Relaxed structures from a DFT study of an As vacancy near the interface of Al2O3 on In0.5Ga0.5As(110)

They can include metastable forms and reference structures, such as a clean host or a free molecule. Learned potentials proposed many of the starting structures, and made any amorphous part.

A periodic cell (Al60As53Ga30H4In24O90, charge -1), relaxed in r2SCAN:
261
Lattice="11.849 0 0 0 12.4576 0 0.4713 -0.3127 30.4117" pbc="T T T"
As 1.654 4.19 0.164
As 1.637 8.315 0.187
As 7.372 8.301 0.192
As 1.65 0.059 0.317
As 7.805 4.173 0.434
Ga 3.097 6.265 0.482
Ga 9.064 1.936 0.686
Ga 8.902 6.48 0.668
Ga 8.956 10.055 0.743
Ga 2.74 10.376 0.844
As 7.727 12.317 0.824
Ga 2.782 2.174 0.889
H 8.538 12.316 2.104
In 0.244 4.201 2.397
In 0.192 -0.017 2.518
In 6.121 4.245 2.527
In 0.292 8.296 2.453
In 6.069 8.292 2.486
As 4.436 6.249 2.573
As 10.449 6.271 2.566
As 4.415 10.343 2.631
In 5.855 0.028 2.743
As 10.497 2.105 2.653
As 4.457 2.201 2.663
As 10.465 10.321 2.652
As 1.694 4.219 4.63
As 7.679 4.205 4.64
As 1.746 8.326 4.645
As 7.651 8.346 4.597
As 1.739 0.039 4.658
As 7.619 0.048 4.711
Ga 9.022 2.119 4.696
Ga 3.071 2.158 4.749
Ga 3.132 6.256 4.659
Ga 9.051 6.287 4.654
Ga 3.095 10.411 4.734
Ga 9.015 10.419 4.682
As 4.491 6.279 6.696
As 10.375 6.295 6.738
In 0.112 8.381 6.713
In 6.077 8.359 6.713
As 10.358 10.469 6.746
In 0.145 0.071 6.752
As 10.38 2.137 6.773
As 4.446 2.151 6.808
In 0.12 4.22 6.755
In 6.088 4.201 6.752
As 4.497 10.456 6.764
In 6.086 0.107 6.855
Ga 3.098 6.279 8.723
As 1.721 0.079 8.84
Ga 9.038 6.284 8.843
As 1.713 8.37 8.781
As 7.674 8.374 8.793
Ga 3.076 10.45 8.802
Ga 8.959 10.502 8.813
Ga 3.079 2.185 8.906
Ga 9.122 2.222 8.94
As 1.7 4.24 8.852
As 7.655 4.222 8.86
As 7.649 0.174 8.96
As 4.447 6.292 10.764
As 4.497 10.459 10.821
As 10.311 10.515 10.845
In 11.93 0.137 10.917
In 5.994 4.181 10.922
As 10.435 6.275 10.899
In 6.058 8.342 10.866
In 11.909 8.45 10.851
In 5.936 0.192 11.019
As 10.601 2.404 10.992
As 4.244 2.23 11.091
In 0.641 4.598 11.301
Ga 2.734 6.162 12.55
Ga 9.063 2.143 12.943
As 1.716 8.398 12.868
Ga 3.158 10.407 12.875
Ga 8.864 10.411 12.857
As 1.678 -0.084 12.974
As 7.615 0.103 13.035
As 7.599 4.173 13.024
Ga 9.07 6.189 12.966
As 7.627 8.239 12.966
In 2.538 2.419 13.42
As 4.149 6.099 14.743
Ga 0.41 3.801 14.941
As 10.68 5.92 14.903
In 11.945 8.251 14.922
As 10.215 10.203 14.863
As 4.59 10.397 14.878
In 11.772 12.269 14.892
As 10.511 2.083 14.97
In 5.893 8.122 14.961
In 5.921 4.14 15.099
In 6.252 0.003 15.326
As 4.468 2.004 15.293
Ga 2.564 6.403 16.622
Ga 3.026 10.323 16.735
As 1.583 -0.106 16.93
As 7.885 3.848 16.931
Ga 9.136 5.947 16.901
Ga 8.877 10.209 16.909
Ga 2.816 2 17.085
As 7.564 7.958 17.084
As 1.4 8.474 17.135
Ga 9.531 1.821 17.216
As 1.418 4.195 17.214
As 7.835 -0.031 17.449
H 3.998 10.469 17.986
H 7.237 4.046 18.289
O 3.571 6.535 18.264
O 10.31 9.905 18.259
O 10.765 2.723 18.44
O 9.983 5.471 18.821
O 3.396 1.363 18.943
Al 11.321 4.337 19.033
O 10.442 0.381 19.093
O 4.981 3.973 19.122
Al 10.977 11.254 19.176
Al 2.084 0.061 19.289
Al 3.785 5.194 19.355
Al 3.841 7.759 19.509
O 5.146 8.939 19.522
Al 7.033 8.348 19.552
O 8.025 9.788 19.641
Al 9.727 9.021 19.697
O 0.776 11.087 19.729
O 8.755 7.579 19.839
Al 11.139 1.734 19.952
Al 4.025 2.608 20.006
O 6.253 11.487 20.046
O 2.769 4.003 20.206
Al 9.002 5.946 20.213
O 1.086 1.284 20.275
O 2.296 8.281 20.329
Al 4.841 10.526 20.28
O 3.185 11.2 20.252
O 5.934 2.225 20.43
Al 6.245 3.94 20.374
O 0.724 5.634 20.398
O 7.348 5.311 20.516
O 4.509 6.42 20.47
Al 1.881 10.02 20.523
Al 6.303 0.592 20.747
O 10.935 3.537 20.712
O 11.277 8.456 20.651
O 10.046 10.642 20.743
Al 8.096 11.117 20.722
Al 0.785 7.318 20.877
O 8.03 0.439 21.113
O 6.682 7.871 21.341
Al 1.659 4.544 21.473
Al 5.919 6.252 21.565
O 10.655 1.144 21.705
O 3.537 2.09 21.693
Al 1.845 1.72 21.791
O 9.822 5.862 21.847
O 5.437 4.436 21.895
Al 11.171 9.877 21.948
O 5.227 0.34 22.069
O 1.181 9.884 22.142
O 4.97 10.106 22.069
Al 8.991 1.336 22.229
Al 10.207 4.127 22.22
O 7.752 10.4 22.36
O 1.126 3.138 22.517
Al 6.446 9.173 22.502
O 8.731 3.076 22.598
O 2.62 5.367 22.706
O 0.562 7.008 22.697
O 1.408 0.44 22.967
Al 4.82 1.901 22.996
Al 10.62 7.084 22.976
Al 11.457 0.36 23.06
O 5.182 6.536 23.138
O 10.417 8.813 23.165
Al 4.755 11.523 23.216
Al 4.321 4.963 23.32
O 11.028 11.175 23.272
O 8.928 0.366 23.714
O 11.113 4.321 23.715
Al 1.963 9.6 23.704
O 2.883 8.115 23.809
O 6.447 1.896 23.885
Al 1.955 6.555 23.894
Al 7.952 11.301 23.907
O 4.28 3.357 24.044
Al 7.586 3.239 24.102
O 6.136 8.672 24.148
O 3.218 10.816 24.126
O 4.088 0.667 24.163
O 6.258 11.615 24.172
Al 0.454 2.937 24.297
O 11.176 1.49 24.381
Al 4.523 7.592 24.379
Al 2.341 0.525 24.487
O 6.92 4.699 24.643
O 10.115 6.656 24.606
Al 10.714 9.977 24.576
O 3.599 5.969 24.897
O 0.693 9.622 24.899
O 8.857 10.203 24.934
O 2.06 2.196 24.961
Al 9.488 1.213 25.234
Al 5.99 0.587 25.275
O 8.813 2.862 25.343
Al 11.221 5.284 25.251
O 0.899 6.345 25.375
Al 3.696 2.746 25.581
O 12.08 3.792 25.855
Al 6.551 8.472 25.871
O 2.048 -0.252 26.032
O 7.712 0.421 25.971
Al 3.333 10.986 25.96
O 7.522 6.973 26.056
Al 9.273 6.997 26.143
O 4.816 8.137 26.099
O 5.023 1.763 26.336
Al 6.849 5.27 26.271
O 10.772 10.298 26.346
O 4.942 11.442 26.293
Al 3.778 5.57 26.632
O 2.989 3.947 26.738
O 10.193 5.612 26.756
O 2.523 9.672 26.811
Al 0.654 9.916 26.753
Al 8.983 10.068 26.767
O 10.08 1.374 26.885
O 7.135 9.783 26.899
Al 8.982 3.008 27.148
O 5.372 5.4 27.066
Al 1.174 6.783 27.119
Al 1.315 3.634 27.25
O 9.455 8.341 27.269
O 2.893 6.925 27.414
O 7.732 4.272 27.47
Al 3.738 8.525 27.5
O 12.146 8.245 27.566
Al 7.924 0.307 27.736
Al 5.765 10.7 27.679
Al 1.759 0.281 27.823
O 0.945 1.94 27.818
O 0.735 5.241 27.936
O 0.502 11.417 27.958
O 9.077 11.427 27.974
Al 4.966 1.181 28.085
O 3.402 0.508 28.218
Al 11.084 1.818 28.246
O 6.283 -0.159 28.301
O 8.038 1.96 28.281
O 10.403 3.471 28.308
Al 10.85 5.177 28.349
O 4.745 9.544 28.454
Al 10.665 8.23 28.615
Al 10.727 11.453 28.787
Al 6.952 3.298 28.856
O 5.429 2.546 29.027
O 10.511 6.583 29.343
O 10.704 0.672 29.505
O 10.59 9.787 29.488
H 4.625 5.954 29.732

A periodic cell (Al60As53Ga30H4In24O90, net moment 1 μB), relaxed in r2SCAN:
261
Lattice="11.849 0 0 0 12.4576 0 0.4713 -0.3127 30.4117" pbc="T T T"
As 1.663 4.152 0.175
As 1.663 8.258 0.183
As 7.383 8.272 0.204
As 1.664 0.005 0.304
As 7.832 4.152 0.435
Ga 3.121 6.21 0.489
Ga 9.089 1.914 0.676
Ga 8.918 6.463 0.685
Ga 8.961 10.037 0.748
Ga 2.767 10.324 0.821
As 7.749 12.293 0.816
Ga 2.793 2.125 0.865
H 8.561 12.301 2.095
In 0.264 4.147 2.413
In 0.316 8.239 2.445
In 6.15 4.189 2.521
In 6.089 8.231 2.497
In 0.213 12.378 2.505
As 10.523 2.047 2.647
As 4.487 2.143 2.623
As 4.462 6.185 2.583
As 10.474 6.219 2.575
As 4.441 10.284 2.615
As 10.486 10.262 2.647
In 5.878 12.426 2.728
As 1.776 -0.04 4.636
As 1.724 4.14 4.65
As 7.713 4.13 4.633
As 1.784 8.245 4.631
As 7.68 8.262 4.606
As 7.651 -0.032 4.692
Ga 9.052 2.043 4.681
Ga 3.104 2.082 4.698
Ga 3.162 6.173 4.668
Ga 9.085 6.208 4.663
Ga 3.127 10.329 4.713
Ga 9.041 10.337 4.671
In 0.177 -0.025 6.718
As 4.495 2.058 6.739
In 6.123 4.12 6.734
As 4.508 6.181 6.724
As 10.429 6.197 6.748
In 6.119 8.243 6.725
In 0.162 8.28 6.695
As 4.531 10.344 6.749
As 10.409 10.361 6.72
In 6.109 -0.006 6.816
As 10.42 2.043 6.754
In 0.169 4.121 6.793
As 1.756 -0.013 8.807
Ga 3.118 2.091 8.794
As 7.72 4.122 8.828
Ga 3.111 6.176 8.754
As 7.739 8.228 8.804
As 1.745 8.273 8.781
Ga 3.103 10.355 8.771
Ga 9.018 10.355 8.774
As 7.72 0.02 8.883
Ga 9.141 2.091 8.893
As 1.727 4.131 8.931
Ga 9.144 6.148 8.876
As 4.475 6.196 10.795
In 6.091 8.253 10.848
In 11.951 8.288 10.847
As 4.524 10.356 10.791
As 10.35 10.361 10.825
In 6.061 0.017 10.929
In 11.931 -0.002 10.851
As 4.465 2.085 10.856
In 6.086 4.133 10.882
As 10.582 2.248 10.953
As 10.573 6.059 10.969
In 0.742 4.202 11.474
Ga 2.889 6.155 12.69
Ga 3.194 10.332 12.843
Ga 8.914 10.364 12.835
Ga 9.054 2.096 12.899
In 2.778 2.242 12.943
Ga 9.058 6.154 12.922
As 1.741 8.329 12.884
As 1.693 12.278 12.906
As 7.647 0.044 13.011
As 7.619 4.13 13.03
As 7.654 8.212 12.954
As 4.253 6.126 14.833
As 4.612 10.406 14.844
In 11.852 -0.15 14.869
As 10.236 10.273 14.866
As 10.494 2.074 14.976
As 10.495 6.138 15.009
In 5.95 8.161 14.969
In 11.988 8.354 14.951
In 5.972 4.12 15.127
As 4.409 2.048 15.153
In 6.228 0.043 15.259
Ga 11.724 4.079 15.378
Ga 2.597 6.477 16.626
Ga 3.083 10.374 16.723
As 1.603 -0.085 16.919
Ga 8.871 10.256 16.905
Ga 2.797 2.026 17.005
As 7.908 3.826 16.983
Ga 9.013 6.009 17.014
As 7.528 8.032 17.13
As 1.434 4.277 17.21
As 1.444 8.546 17.153
Ga 9.616 1.762 17.333
As 7.798 0.001 17.41
H 4.064 10.556 17.956
H 7.193 3.993 18.312
O 3.539 6.579 18.301
O 10.292 9.98 18.263
O 10.827 2.83 18.473
O 3.374 1.44 18.896
O 9.953 5.537 18.869
O 10.46 0.49 19.011
O 4.96 4.04 19.13
Al 11.328 4.452 19.125
Al 10.948 11.335 19.181
Al 2.079 0.125 19.282
Al 3.78 5.261 19.407
Al 3.815 7.819 19.532
O 5.118 8.999 19.536
Al 7.005 8.419 19.584
Al 9.707 9.088 19.698
O 8.01 9.854 19.651
O 0.75 11.167 19.725
O 8.73 7.647 19.862
Al 11.158 1.814 19.972
Al 4.003 2.662 19.988
O 6.235 11.545 20.047
O 2.734 4.063 20.199
O 3.161 11.253 20.23
O 1.089 1.344 20.278
Al 8.968 6.018 20.257
O 2.261 8.333 20.334
Al 4.821 10.588 20.291
O 5.917 2.276 20.409
Al 6.226 3.991 20.384
O 0.669 5.669 20.382
O 7.319 5.371 20.535
O 4.49 6.491 20.503
Al 1.846 10.08 20.514
O 11.257 8.525 20.639
O 10.033 10.728 20.739
Al 8.066 11.172 20.744
Al 6.286 0.65 20.751
O 10.924 3.593 20.759
Al 0.75 7.369 20.877
O 8.018 0.498 21.1
O 6.658 7.931 21.362
Al 1.629 4.587 21.483
Al 5.905 6.305 21.59
O 10.642 1.166 21.68
O 3.529 2.142 21.677
Al 1.843 1.764 21.804
O 5.406 4.482 21.896
O 9.793 5.916 21.875
Al 11.149 9.935 21.952
O 5.208 0.392 22.067
O 1.159 9.941 22.138
O 4.947 10.165 22.074
Al 8.982 1.379 22.226
Al 10.175 4.182 22.255
O 7.733 10.455 22.374
O 1.117 3.18 22.526
Al 6.422 9.234 22.524
O 8.715 3.115 22.604
O 2.597 5.421 22.696
O 0.538 7.046 22.687
O 1.396 0.477 22.964
Al 4.802 1.95 22.999
Al 10.6 7.132 23.002
Al 11.446 0.401 23.054
O 5.172 6.573 23.162
O 10.396 8.861 23.159
Al 4.732 11.578 23.221
Al 4.295 5.008 23.328
O 11.009 11.221 23.279
O 8.914 0.409 23.707
O 11.104 4.37 23.728
Al 1.942 9.647 23.701
O 2.864 8.16 23.805
O 6.428 1.937 23.886
Al 1.937 6.6 23.902
Al 7.933 11.353 23.932
O 4.256 3.4 24.046
Al 7.57 3.272 24.112
O 3.192 10.867 24.127
O 4.067 0.712 24.159
O 6.109 8.72 24.161
O 6.234 11.659 24.172
Al 0.443 2.977 24.307
O 11.158 1.538 24.365
Al 4.501 7.635 24.391
Al 2.323 0.552 24.493
O 6.916 4.739 24.643
O 10.105 6.704 24.627
Al 10.695 10.016 24.583
O 3.566 6.009 24.896
O 0.674 9.66 24.896
O 8.84 10.242 24.942
O 2.042 2.225 24.962
Al 9.479 1.249 25.231
Al 5.973 0.623 25.282
O 8.8 2.894 25.346
Al 11.211 5.324 25.269
O 0.883 6.386 25.381
Al 3.679 2.777 25.585
O 12.069 3.827 25.863
Al 6.532 8.503 25.883
O 2.036 -0.219 26.041
O 7.702 0.441 25.961
Al 3.315 11.016 25.967
O 7.506 7.008 26.062
O 4.797 8.169 26.11
Al 9.256 7.028 26.163
O 5.009 1.797 26.337
Al 6.838 5.302 26.274
O 4.925 11.473 26.293
O 10.755 10.317 26.353
Al 3.758 5.6 26.632
O 2.974 3.977 26.739
O 10.18 5.642 26.768
O 2.505 9.7 26.812
Al 0.636 9.942 26.758
Al 8.968 10.093 26.777
O 10.072 1.397 26.878
O 7.118 9.815 26.908
Al 8.971 3.041 27.149
O 5.354 5.431 27.052
Al 1.162 6.812 27.133
Al 1.304 3.659 27.26
O 9.436 8.369 27.288
O 2.881 6.953 27.421
O 7.719 4.304 27.476
Al 3.719 8.556 27.512
O 12.133 8.272 27.573
Al 7.913 0.332 27.73
Al 5.746 10.733 27.684
Al 1.749 0.306 27.832
O 0.934 1.965 27.82
O 0.728 5.265 27.945
O 0.485 11.445 27.957
O 9.066 11.454 27.979
Al 4.957 1.217 28.088
O 3.39 0.552 28.224
Al 11.073 1.841 28.241
O 6.271 -0.126 28.297
O 8.027 1.985 28.27
O 10.394 3.494 28.304
Al 10.842 5.199 28.357
O 4.724 9.58 28.465
Al 10.654 8.249 28.625
Al 10.715 11.473 28.795
Al 6.95 3.321 28.864
O 5.424 2.577 29.032
O 10.513 6.602 29.354
O 10.699 0.698 29.505
O 10.586 9.806 29.494
H 4.658 5.893 29.746

A periodic cell (Al60As53Ga30H4In24O90, charge -3), relaxed in r2SCAN:
261
Lattice="11.849 0 0 0 12.4576 0 0.4713 -0.3127 30.4117" pbc="T T T"
As 1.597 4.12 0.163
As 1.565 8.241 0.2
As 7.331 8.272 0.17
As 1.575 12.436 0.33
As 7.772 4.163 0.449
Ga 3.032 6.195 0.508
Ga 9.031 1.92 0.656
Ga 8.866 6.463 0.661
Ga 8.906 10.042 0.72
Ga 2.678 10.301 0.844
As 7.684 12.295 0.797
Ga 2.701 2.09 0.896
H 8.484 12.308 2.083
In 0.174 4.136 2.389
In 6.053 4.178 2.521
In 0.216 8.229 2.464
In 6.014 8.219 2.47
In 0.11 12.367 2.524
As 10.427 2.041 2.639
As 4.369 6.18 2.599
As 10.381 6.207 2.567
As 4.348 10.263 2.621
As 4.391 2.125 2.651
As 10.383 10.251 2.655
In 5.79 12.407 2.714
As 1.615 4.13 4.615
As 7.59 4.116 4.641
As 1.658 8.226 4.648
As 7.56 8.247 4.602
As 7.531 -0.047 4.691
Ga 8.936 2.029 4.668
Ga 2.99 2.067 4.744
Ga 3.054 6.164 4.696
Ga 8.973 6.194 4.658
Ga 2.989 10.312 4.713
Ga 8.925 10.321 4.687
As 1.651 12.408 4.654
As 10.281 2.026 6.727
As 10.282 6.18 6.739
In 5.96 8.25 6.717
In 11.885 8.256 6.734
As 4.363 10.328 6.733
As 10.278 10.34 6.74
In 5.934 -0.038 6.803
In 11.894 -0.042 6.753
As 4.346 2.051 6.805
In 5.979 4.109 6.756
In 11.892 4.107 6.751
As 4.367 6.17 6.765
As 1.643 -0.038 8.822
Ga 8.881 2.009 8.806
As 7.539 4.106 8.845
Ga 8.888 6.207 8.825
As 1.629 8.261 8.806
As 7.518 8.265 8.804
Ga 3.002 10.335 8.824
Ga 8.891 10.344 8.826
As 7.509 -0.046 8.864
Ga 2.976 2.069 8.926
As 1.572 4.117 8.873
Ga 2.984 6.163 8.851
As 10.249 2.034 10.81
As 4.43 10.343 10.825
As 10.283 10.356 10.845
In 11.892 -0.01 10.925
As 4.266 6.142 10.945
As 10.247 6.204 10.854
In 5.92 8.185 10.925
In 11.88 8.261 10.92
In 5.924 0.043 11.001
As 4.259 2.07 11.05
In 5.926 4.105 10.964
In 11.829 4.115 11.037
As 1.69 8.315 12.939
Ga 3.092 10.322 12.894
Ga 8.831 10.386 12.862
As 7.565 0.052 13.046
Ga 9.031 2.082 12.995
As 7.573 4.134 13.014
Ga 2.785 6.105 13.035
Ga 9.002 6.204 13.034
As 7.566 8.248 12.965
As 1.696 12.313 12.963
Ga 2.894 2.003 13.261
In 1.179 3.993 13.508
As 10.77 2.394 14.753
As 10.235 10.323 14.838
In 11.735 -0.011 14.861
As 10.639 5.944 14.883
As 4.372 6.211 14.94
In 11.828 8.276 14.939
As 4.545 10.43 14.909
In 5.919 4.089 15.104
In 5.974 8.251 15.07
As 4.469 1.937 15.24
In 6.275 -0.001 15.39
Ga 2.627 6.529 16.633
Ga 2.941 10.354 16.744
Ga 9.127 6.081 16.822
As 1.531 -0.037 16.936
As 7.921 3.939 16.896
Ga 8.961 10.315 16.918
Ga 9.659 2.034 16.965
Ga 2.765 2.087 17.034
As 7.638 8.1 17.132
As 1.33 8.503 17.128
As 8.005 0.114 17.416
As 1.703 4.342 17.489
H 3.901 10.451 18.02
O 3.676 6.702 18.236
H 7.317 3.956 18.29
O 10.374 9.963 18.289
O 10.841 2.747 18.37
O 10.033 5.502 18.817
O 3.429 1.4 18.929
Al 11.373 4.358 18.952
O 4.939 4.026 19.091
Al 3.591 5.164 19.148
O 10.447 0.413 19.194
Al 11.041 11.316 19.193
Al 2.131 0.128 19.28
Al 3.92 7.783 19.568
Al 7.084 8.406 19.575
O 5.205 8.996 19.568
Al 9.78 9.074 19.716
O 8.077 9.845 19.677
O 0.84 11.138 19.744
Al 11.179 1.793 19.925
O 8.809 7.631 19.876
Al 4.042 2.647 20.003
O 6.301 11.563 20.022
Al 9.038 5.979 20.19
O 1.119 1.333 20.275
Al 6.21 4.032 20.316
Al 4.897 10.593 20.288
O 3.247 11.277 20.287
O 5.961 2.299 20.411
O 2.841 3.999 20.359
O 2.366 8.358 20.368
O 7.36 5.369 20.473
O 0.824 5.724 20.497
O 4.49 6.391 20.468
Al 1.951 10.09 20.541
Al 6.363 0.671 20.717
O 10.981 3.581 20.669
O 11.326 8.502 20.695
Al 8.161 11.186 20.732
O 10.096 10.685 20.775
Al 0.867 7.399 20.928
O 8.083 0.504 21.116
O 6.711 7.908 21.358
Al 1.718 4.602 21.53
Al 5.91 6.294 21.538
O 10.712 1.229 21.74
O 3.589 2.049 21.703
Al 1.884 1.773 21.781
O 9.866 5.902 21.842
O 5.498 4.467 21.921
Al 11.216 9.925 21.965
O 5.357 0.398 22.093
O 5.025 10.173 22.085
Al 9.045 1.397 22.23
Al 10.274 4.171 22.192
O 1.225 9.946 22.158
O 7.786 10.461 22.372
Al 6.489 9.218 22.507
O 8.787 3.135 22.607
O 1.168 3.173 22.55
O 2.645 5.406 22.794
O 0.611 7.103 22.759
O 1.451 0.488 22.974
Al 4.879 1.955 22.982
Al 10.658 7.138 22.966
Al 11.507 0.412 23.07
O 5.204 6.586 23.135
O 10.444 8.867 23.186
Al 4.819 11.59 23.218
Al 4.365 5.004 23.315
O 11.068 11.229 23.296
O 8.958 0.425 23.722
O 11.156 4.363 23.712
Al 1.998 9.649 23.711
O 2.928 8.173 23.849
O 6.496 1.967 23.91
Al 1.993 6.616 23.937
Al 7.987 11.359 23.913
Al 7.642 3.31 24.094
O 4.32 3.4 24.051
O 3.247 10.878 24.129
O 4.149 0.712 24.159
O 6.179 8.713 24.158
O 6.297 11.662 24.217
Al 0.499 2.973 24.301
O 11.222 1.527 24.409
Al 4.568 7.628 24.392
Al 2.4 0.556 24.479
O 10.156 6.698 24.604
Al 10.745 10.025 24.586
O 6.958 4.751 24.667
O 3.663 6.028 24.94
O 0.731 9.674 24.914
O 2.104 2.222 24.984
O 8.886 10.262 24.951
Al 9.534 1.269 25.233
Al 11.262 5.325 25.245
Al 6.047 0.676 25.258
O 8.859 2.918 25.349
O 0.94 6.387 25.411
Al 3.728 2.788 25.581
O 12.123 3.835 25.858
Al 6.591 8.517 25.877
O 2.095 -0.212 26.038
O 7.745 0.486 25.982
Al 3.356 11.005 25.959
O 7.557 7.015 26.067
Al 9.311 7.029 26.137
O 4.86 8.185 26.117
O 5.041 1.79 26.344
Al 6.883 5.315 26.293
O 4.949 11.445 26.332
O 10.8 10.316 26.363
Al 3.825 5.608 26.66
O 3.028 3.986 26.752
O 10.229 5.643 26.753
O 2.55 9.699 26.829
Al 0.682 9.94 26.761
Al 9.011 10.099 26.775
O 10.108 1.414 26.892
O 7.167 9.816 26.923
O 5.416 5.442 27.114
Al 9.011 3.042 27.153
Al 1.214 6.814 27.15
Al 1.351 3.664 27.254
O 9.483 8.367 27.273
O 2.934 6.962 27.448
O 7.767 4.309 27.483
Al 3.778 8.561 27.51
O 12.175 8.273 27.583
Al 7.945 0.342 27.738
Al 5.786 10.721 27.703
Al 1.786 0.314 27.806
O 0.966 1.967 27.815
O 0.768 5.268 27.957
O 0.524 11.451 27.953
O 9.102 11.464 27.974
Al 4.981 1.202 28.088
O 6.308 -0.131 28.312
O 3.41 0.554 28.27
Al 11.109 1.851 28.256
O 8.064 1.994 28.286
O 10.427 3.504 28.321
Al 10.878 5.207 28.348
O 4.776 9.56 28.494
Al 10.687 8.249 28.621
Al 6.967 3.328 28.848
Al 10.749 11.477 28.788
O 5.446 2.576 29.01
O 10.515 6.602 29.345
O 10.711 0.697 29.505
O 10.59 9.808 29.49
H 4.566 5.89 29.764
